Calculated properties

BaLa2MgO5 (Immm)
functional: r²SCAN shifted to the HSE06 gap
static index of refraction (electronic only): 1.99
high-frequency dielectric constant: 3.96
index of refraction at 589 nm: 2.03
long-wavelength birefringence: 0.020
Δn at 589 nm: 0.021
Abbe number (ν_d): 35

LaPdSbO6 (P-31c)
functional: r²SCAN shifted to the HSE06 gap
static index of refraction (electronic only): 2.16
high-frequency dielectric constant: 4.65
index of refraction at 589 nm: 2.24
long-wavelength birefringence: 0.116
Δn at 589 nm: 0.139
Abbe number (ν_d): 18